Computed values

antifluorite disodium telluride; PBEsol; hole effective mass mh* harmonically averaged over directions: 0.617 m0; shear modulus (VRH average): 11.56 GPa; Hill-averaged Young's modulus: 29.12 GPa; C11: 34.35 GPa; C12: 13.13 GPa